Calculated properties

| Crystal | Space group | Theory | 400–700 nm absorption cross section per volume of a sphere in water in the small-particle limit [μm²/μm³] | 700–1350 nm absorption cross section per volume of a sphere in water in the small-particle limit [μm²/μm³] |
|---|---|---|---|---|
| Sc-Ni-Pt compound Sc2Ni2Pt | P4/mbm, #127 | r²SCAN | 16 | 5.0 |
| TmPd2Si (thulium palladium silicide) | Pnma, #62 | r²SCAN | 17 | 5.0 |
| Ca-Zr-Pd compound CaZr4Pd5 | P4/mmm, #123 | r²SCAN | 27 | 5.3 |
| FeCoIrZn | F-43m | r²SCAN | 10 | 4.6 |
| ordered LaGe1.5Si0.5 | Imm2, #44 | r²SCAN | 18 | 4.7 |
| Nb-Ir-Al compound Nb12IrAl3 | Pmmm, #47 | r²SCAN | 11 | 3.4 |
| Sr2NiZn3Ge4 (strontium nickel zinc germanide) | P-4m2, #115 | r²SCAN | 19 | 6.5 |
| CaPd2Sn2 | P4/nmm | r²SCAN | 37 | 3.9 |